First-principles data

HSE06-D3(BJ)//r²SCAN+rVV10 predicts that the etch step (*Si)2(*SiF)SiF + HF(g) → (*Si)(*SiF)SiF2 + *SiH (HF breaking the Si-Si back bond; doped with As; As in place of a subsurface Si, two bonds from the site) on fluorine-passivated Si(100)-2×1 surface with one fluorine atom on each dimer atom (simulation box with 1.18 nm² in-plane area) (remark: a state is metallic, and so sensitive to the k-mesh; for very heavy doping, and the dopant's effect is uncertain by about 0.1 eV; its electronic state is in doubt; its k-points omit Γ, so the gap may be too wide) has a calculated gap of the thin slab with its surface states (with the products adsorbed) of 0.00 eV.